Calculated properties

According to DFT-r2SCAN, tantalum vacancy defect in the amorphous phase of Ir45Ta55 (averaged over the different sites) (remark: not checked against measurements; a learned potential made the glass; only 2 sites gave a value; sites were chosen for an easy hop of the host's atom) has a vacancy formation energy relative to bulk Ta of 2.12 eV. At the HSE06 at r2SCAN's lattice level, N on As's site next to interstitial H in zinc-blende GaAs in F-43m (charge +1, C3v symmetry, local vibrational mode: the 3rd highest of 4, 2-fold degenerate) shows a harmonic vibrational frequency (64-site supercell, single k-point) of 436 cm^-1. According to B3LYP-D4/C-PCM, the aqueous cleavage of the Si-N bond of Si(NH2)2F-NHSiH3 (a cluster model of silicon nitride) by HF with acetic acid (3 further explicit waters, etchant at 1 mol/L, its parts already together, associative path) (remark: this method missed its lab check; probably overstates the barrier, as another protonated group would leave first; ωB97M-V's Si-N barriers are far below those from measured etch rates) has a Gibbs energy change at 25 °C on going from the structure at the foot of the ωB97M-V barrier to the one at its top of 34.1 kJ mol⁻¹. According to LAK on r2SCAN geometries, a Ga atom (bonded to 4 O at 1.82 to 1.88 Å) in amorphous multicomponent oxide with In, Ga and Zn cations in a mole ratio of 1:4:1 (no defects, quench #1) (remark: such values missed their lab check; a learned potential made the glass) has a ⁷¹Ga QCC (C_Q) of 18.7 MHz. At the ωB97X-D3(BJ) level, the gas-phase ligand-exchange reaction Pt(CH2CHCH2)2 + AlCl3 → Pt(CH2CHCH2)Cl + Al(CH2CHCH2)Cl2 shows a Pt–Cl internuclear separation for the new bond in the first-listed product of 2.24 Å, a Pt-Cl Mayer BO (bond formed, product 1) of 0.94, a Hirshfeld charge of Pt in the first product of 0.25 e, a distance between the newly bonded Al and C atoms in the second product of 1.94 Å, a BO_Mayer(Al–C) of the new bond in product 2 of 1.52 and an Al Hirshfeld charge (product 2) of 0.48 e. At the transition-state theory on r2SCAN+rVV10 level, the reaction [C4H9O3P]H* + HfCp2Me2 → [C4H9O3P]Hf(C5H5)2Me* + CH4 (HfCp2Me2 = bis(cyclopentadienyl)dimethylhafnium) at a full inhibitor layer of butylphosphonic acid (bound by BuPO3H2 → PC4H10O3* + ½ H2; 5.4 per nm²), less one molecule per cell, on bare W(110) (1.48 nm² cell, gas at 10 Pa) (remark: not checked against measurements; the reference layer relaxed to a lower form; with estimated vibrations) shows a common logarithm of the rate coefficient for the reverse process (per second) at 250 °C of 8.2 and a decadic logarithm of the reaction probability per incident molecule at 250 °C of -19.8. At the RPBE on rescaled r2SCAN geometries level, a substrate-free layer, 3.01 nm thick, parallel to the (110) plane of cobalt disilicide in Fm-3m, No. 225 (16 ML thick) shows an electronic density of states at the Fermi energy, N(EF) of 0.411 states/(eV atom). According to scalar-relativistic PBE0, an isolated Ne⁰–Se⁰ atom pair (state: lowest found, energy reference: free atoms) (remark: not checked against measurements) has a pair potential V(r) at r = 1.6 Å of 4.402 eV, a pair potential V(r) at r = 1.8 Å of 2.616 eV, a pair potential V(r) at r = 2 Å of 1.573 eV, a pair potential V(r) at r = 2.2 Å of 0.782 eV, a pair potential V(r) at r = 2.4 Å of 0.381 eV and a pair potential V(r) at r = 2.6 Å of 0.180 eV. According to PBE0-D3(BJ), gaseous RuCl2(CO)3 (10 Pa in 100 Pa N2) (remark: not checked against measurements) has a log10 of the equilibrium share of formula units existing as monomer at 100 °C of -6.3, a log10 of the equilibrium share of formula units existing as monomer at 200 °C of -3.4, a log10 of the equilibrium share of formula units existing as monomer at 300 °C of -1.5 and a log10 of the equilibrium share of formula units existing as monomer at 400 °C of -0.2. According to DFT-PBEsol, the band of the symmetric C-H stretch of CH3 bonded to Si (2 modes per cell) at the reacting site after the step N-H* + SiMe2(NMe2)2 → N-SiMe2(NMe2)* + HNMe2 on (0001) surface of β-Si3N4 bearing 6.0 NH2 and 6.0 NH per square nanometer (1.5 nm² supercell) (remark: not checked against measurements; the product may have lower forms) has an integrated IR absorption intensity per cell, polarised along the surface normal of 4.9 km/mol. According to G0W0 from r2SCAN + r2SCAN relaxation energies, a substitutional Si impurity at the O site in HZO in P-1, No. 2 (ordered alloy, Wyckoff position 2i with 1 Hf, 2 Zr and 1 O neighbors at an average distance of 2.20 Å) (remark: an unsure finite-size correction; the host's gap may be too narrow; not converged with the cell's size; not checked against measurements) has a (+6/+4) charge transition level above the VBM of 2.57 eV and a (+4/+2) charge transition level above the VBM of 3.42 eV. At the DD-r2SCAN level, a substitutional Cu impurity at the Hf site in monoclinic hafnia (total spin moment of 2 μB in the -1 charge state and 1 μB in the -2 charge state, with a metastable structure in the -1 charge state) shows a (-1/-2) charge transition level above the VBM of 1.78 eV and a (-1/-2) charge transition level below the CBM of 4.80 eV. According to DFT (LDA), a van der Waals bilayer of MoSSe in AbA BcB registry with the S sides of its two S-Mo-Se layers facing each other (stacking read from the bottom up, capitals denote anions, perpendicular displacement field D/ε0, positive from bottom to top, ions clamped) (remark: not checked against measurements) has an electronic polarizability per area α⊥/ε_0 (from the slope of the potential step versus applied field) of 10.83 Å. At the r2SCAN-D4//ωB97X-D3(BJ) level, gaseous NbI4 (name: niobium tetraiodide) (remark: not checked against measurements) shows a VIE of 6.89 eV, an ionization energy (adiabatic) of 7.00 eV and an adiabatic electron affinity of 2.87 eV. According to r2SCAN+rVV10, a 5-layer stack of BN in Ab Ca Bc Cb Bc stacking (site letters run upward through the stack, cations lowercase and anions uppercase) (remark: not checked against measurements) has a vacuum-aligned VBM (upper-side vacuum as zero, at 0.93 of the Γ-to-K path) of -6.091 eV, a fraction of the VBM state localized on layer 1 from the bottom of 0.00 %, a fraction of the VBM state localized on layer 2 from the bottom of 1 %, a fraction of the VBM state localized on layer 3 from the bottom of 21 %, a fraction of the VBM state localized on layer 4 from the bottom of 44 % and a fraction of the VBM state localized on layer 5 from the bottom of 34 %. According to DFT-HSE06, a Si atom (bonded to 1 O at 1.74 Å, 1 Si at 2.33 Å and 1 Ge at 2.44 Å; 3.1 Å from the defect's centre; 0.8 Å into the amorphous SiO2 from the interface) at an O vacancy with added F (charge -1; 3.8 Å into the amorphous SiO2 from the interface) in a stack of SiO2/strained-Si0.75Ge0.25(001) (in-plane lattice constant of Si) (remark: one small model of the interface; the alloy is an ordered stand-in) has a silicon partial atomic charge (IAO scheme, ground state) of 0.23 e. At the PBE0-D3(BJ)//ωB97X-D3(BJ) level, the gas-phase dissociative ionization e⁻ + SiCl2(OMe2) → SiCl2 + Me2O⁺ + 2 e⁻ (remark: not checked against measurements) shows a thermodynamic threshold energy at 0 K of 10.25 eV. According to rev-vdW-DF2, 5-layer WS2 with AbA CaC AcA CbC BcB stacking (site letters run upward through the stack, cations lowercase and anions uppercase) (remark: not checked against measurements) has a theoretical bandgap energy of 1.06 eV. According to LDA on r2SCAN geometries, slip by 1/3[-1-123] on (11-22) in Be in P63/mmc (remark: not checked against measurements) has an unstable stacking energy, atoms relaxed only perpendicular to the fault plane of 2140 mJ/m². According to r2SCAN-D4//ωB97X-D3(BJ), gaseous Nb(O)Me2 (name: dimethyloxoniobium) (remark: not checked against measurements) has a VIE of 7.52 eV, an ionization energy (adiabatic) of 7.29 eV and a vertical electron affinity (VEA) of 0.63 eV. According to DFT-PBEsol, a Si self-interstitial in zirconium disilicide in Cmcm, No. 63 (remark: not checked against measurements) has an effective formation energy at 300 °C and exact stoichiometry of 2.93 eV. According to transition-state theory on rev-vdW-DF2//r2SCAN+rVV10, butanethiol adsorbed on α-cristobalite SiO2(101) with 4.9 Si-H per nm² (1.63 nm² cell, gas at 10 Pa) (remark: not checked against measurements) has a log10 of the equilibrium fractional coverage of the molecular (non-dissociated) precursor state at 250 °C, ignoring its reactions of -9.7. At the rev-vdW-DF2 level, the reaction cyclo[CH2CH2CH2CH2CH2CH2]* → cyclo[CH2CH2CH2CH2CH2CH]* + H* on Mo/N-terminated β-Mo2N(001) (remark: this method missed its lab check) shows a forward activation barrier from the adsorbed reactant of 0.70 eV and an ETS − E(gas-phase reactant) of 0.02 eV. At the r2SCAN with HSE06 band edges level, a substitutional Er impurity at the Ti site in anatase (titanium dioxide) (using elemental reference phases for the atomic chemical potentials) (remark: the guest's 4f shell is frozen; not checked against measurements) shows a midgap formation energy of 1.49 eV and a ground-state defect charge for EF − EV = Eg/2 of -1 e. At the CCSD(T)//ωB97X-D3(BJ) level, the gas-phase dissociative ionization e⁻ + SiMe2(iPr) → SiMe(iPr)⁺ + CH3 + 2 e⁻ (remark: not checked against measurements) shows a thermodynamic threshold energy at 0 K of 10.29 eV. According to PBEsol on r2SCAN geometries, Cu diffusion by exchange with a vacancy in Ta2AlC in P63/mmc, No. 194 (Al-site substitutional–vacancy pair, vacancy also on the Al site) (remark: not checked against measurements; activation energies built on it missed their lab check) has a migration barrier within the (001) plane of 0.69 eV and an E_saddle,max (solute hops) − E_min (solute–vacancy pair) of 0.59 eV. At the LAK on r2SCAN geometries level, an In atom (bonded to 6 O; 2.89 Å from the defect) at interstitial H (charge -1; as H on metal; nearest metals In at 1.8 Å, In at 2.0 Å, In at 2.9 Å, In at 3.0 Å and Ga at 3.0 Å) in amorphous In-Ga-Zn oxide (In:Ga:Zn = 4:1:1) (remark: such values missed their lab check, which had only other elements; a learned potential made the glass; usually not the lowest form at this charge) shows a ¹¹⁵In quadrupolar coupling constant C_Q of -173 MHz. At the r2SCAN + spin-orbit coupling + Boltzmann transport with a constant mean free path level, CsHg2 in Imma, No. 74 (relaxed using the r2SCAN functional, a the shortest axis and c the longest) (remark: the same calculation in r2SCAN missed its lab check; a component's sign depends on the scattering that is assumed) shows a low-field Hall coefficient R0 for H ∥ a at T = 295 K of -3.68 ×10⁻¹⁰ m³/C, an ordinary Hall coefficient R0 at 295 K in a weak field parallel to b (negative for electron-like carriers) of -3.67 ×10⁻¹⁰ m³/C, a RH (ordinary, B → 0, B ∥ c, T = 295 K, negative if electron-like) of 3.05 ×10⁻¹⁰ m³/C and an ordinary RH at 295 K (low-field limit, directional average, negative if electron-like) of -1.43 ×10⁻¹⁰ m³/C. According to rev-vdW-DF2, the reaction Rh(acac)(cod)* → Rh(CH3C(O)CHC(CH2)O)(cod)* + H* on Rh(111) precovered with 5.1 H per nm² (1.57 nm² cell, acac: acetylacetonate, cod: 1,5-cyclooctadiene) has a r(C···H) of the scissile bond in the transition structure of 1.40 Å, a ν_imag of the transition state (magnitude, slab frozen) of 684 cm^-1, a Bader charge on the adsorbate in the transition state (net) of -0.24 e and a ZPVE correction to the forward barrier height of -0.15 eV. According to r2SCAN+rVV10//rev-vdW-DF2, atomic Ru adsorbed on Ru(0001) (remark: the same calculation in rev-vdW-DF2 missed its lab check) has a formation energy relative to Ru(s) of 1.37 eV. According to r2SCAN-D4//ωB97X-D3(BJ), the dissociation of an isolated WOCl molecule into WO and Cl⁻ upon capture of a free electron (remark: not checked against measurements; a ground state's spin is unsure) has a thermodynamic threshold energy at 0 K of 1.40 eV. At the HISS level, a single O vacancy in the near-interface region of an amorphous Al2O3/(-201)-oriented β-Ga2O3 structure (3.1 Å into the β-Ga2O3 from interface 2, at a site bonded to 3 Ga) (remark: one site in one model; the same calculation in HSE06 missed its lab check) shows a U_eff (q = +1) of -0.47 eV.